Crystal  Symmetry  Theory  Heat of formation [eV/atom]
Ca2ZnSi2O7  P-421m  r2SCAN  -3.00
hexagonal Sc6ZnTe2  P-62m, No. 189  r2SCAN  -0.70